{"compound": "InAlP2", "space_group": "P-4m2", "system": "Ni interstitial (Ni(i))", "method": "DD-RSH-CAM", "remark": "a lower state may be missing; less sure for a partly filled d or f shell; this method missed its lab check", "(+2/+1) defect level above the top of the valence band [eV]": 0.78, "(+2/+1) defect level below the bottom of the conduction band [eV]": 1.59}
{"compound": "sphalerite-type CdTe", "system": "In-H pair (In(Cd)–H(i)), charge 0, C3v symmetry, local vibrational mode: the 2nd highest of 3, a bend or wag of H across its bond to In, 2-fold degenerate", "method": "PBEsol at r²SCAN's lattice", "harmonic wavenumber for a supercell of 64 lattice sites with single-k-point sampling [cm⁻¹]": 514}